Computed values

At the HSE06 hybrid DFT level, Hf2MoPb (space group #123) (remark: doubtful: it includes the strain energy of another functional's geometry) shows a ΔH_f of -0.16 eV atom⁻¹.
At the HSE06 hybrid DFT level, PbSnZnSe3 (space group #156) (remark: doubtful: it includes the strain energy of another functional's geometry) shows a ΔH_f of -0.47 eV atom⁻¹.
At the vdW-DF-C09 level, Y8AsP3Sb4 (space group #139) (remark: doubtful: it includes the strain energy of another functional's geometry) shows a ΔH_f of -1.39 eV atom⁻¹.
At the N12 level, CuNi2VS4 (space group #111) (remark: doubtful: it includes the strain energy of another functional's geometry) shows a ΔH_f of -0.56 eV atom⁻¹.
At the MACE-MPA-0 (machine-learned potential) level, Ca2AlBiO6 (space group #225) shows a ΔH_f of -2.29 eV atom⁻¹.
At the SCAN+rVV10 level, NaBaAgHfS4 (space group #82) shows a ΔH_f of -1.59 eV atom⁻¹.
According to AM05, Y2PdCu3Ga4 (space group #115) (remark: doubtful: it includes the strain energy of another functional's geometry) has a ΔH_f of -0.54 eV atom⁻¹.
According to SOGGA11, Ti3Mo2 (space group #166) has a ΔH_f of -0.11 eV atom⁻¹.
At the r2SCAN meta-GGA level, VNb3C2N2 (space group P3m1) shows a ΔH_f of -0.77 eV atom⁻¹.
According to r²SCAN-L, Zn3Pb2S4Se (space group #119) (remark: doubtful: it includes the strain energy of another functional's geometry) has a ΔH_f of -0.68 eV atom⁻¹.
At the r²SCAN+rVV10 level, SnGe3O6 (space group #146) shows a ΔH_f of -1.60 eV atom⁻¹.
At the PET-OMat-S+D3(BJ) (machine-learned potential) level, Ag2ZnSiTe4 (space group #82) shows a ΔH_f of -0.11 eV atom⁻¹.
According to DFT (PBEsol), BaSn2O5 (space group #12) has a ΔH_f of -2.04 eV atom⁻¹.
At the HSE06 hybrid DFT level, ScNi4Cu (space group #216) (remark: doubtful: it includes the strain energy of another functional's geometry) shows a ΔH_f of -0.24 eV atom⁻¹.
According to WC, PtNi2 (space group #164) has a ΔH_f of 0.01 eV atom⁻¹.
At the WC level, In4Co (space group #72) (remark: doubtful: it includes the strain energy of another functional's geometry) shows a ΔH_f of -0.02 eV atom⁻¹.
According to rMS-RPBEl, YSb2 (space group P4/nmm) (remark: doubtful: it includes the strain energy of another functional's geometry) has a ΔH_f of -0.72 eV atom⁻¹.
According to DFT (PBEsol), CoIr2PdGe4 (space group #6) has a ΔH_f of -0.40 eV atom⁻¹.
At the HSE06 hybrid DFT level, CoPtSe4 (space group #12) (remark: doubtful: it includes the strain energy of another functional's geometry) shows a ΔH_f of -0.38 eV atom⁻¹.
At the DFT (PBEsol) level, LiAg2BiCl6 (space group #146) shows a ΔH_f of -0.95 eV atom⁻¹.
According to DFT (PBEsol), Mn3Pt4In (space group #139) (remark: not the ground state) has a ΔH_f of -0.33 eV atom⁻¹.
According to optPBE-vdW, Cr3Hf4 (space group #139) (remark: doubtful: it includes the strain energy of another functional's geometry) has a ΔH_f of 0.18 eV atom⁻¹.
According to r2SCAN meta-GGA, Sc5Ag4Li (space group #123) has a ΔH_f of -0.19 eV atom⁻¹.
At the DFT (PBEsol) level, Sr2CoN2O8 (space group #12) (remark: doubtful) shows a ΔH_f of -1.24 eV atom⁻¹.
According to SevenNet-0 (machine-learned potential), HfSn2SiO8 (space group #25) has a ΔH_f of -2.28 eV atom⁻¹.
According to PET-OMAD-S (machine-learned potential), Pd3InSnBi (space group #146) has a ΔH_f of -0.34 eV atom⁻¹.
According to DFT (PBEsol), Y5P4Sb (space group R-3m) has a ΔH_f of -1.57 eV atom⁻¹.
According to r2SCAN meta-GGA, Sr3In2SnGe (space group #44) has a ΔH_f of -0.66 eV atom⁻¹.
According to DFT (PBEsol), PtAu15 (space group #187) has a ΔH_f of 0.02 eV atom⁻¹.
According to OFR2, Fe2ZnSn4 (space group #166) (remark: not the ground state; doubtful: it includes the strain energy of another functional's geometry) has a ΔH_f of 0.11 eV atom⁻¹.
According to PET-OMat-S (machine-learned potential), NbIrNiAl (space group #131) has a ΔH_f of -0.46 eV atom⁻¹.
At the HSE06 hybrid DFT level, BaAg2GeSSe3 (space group P1) shows a ΔH_f of -0.86 eV atom⁻¹.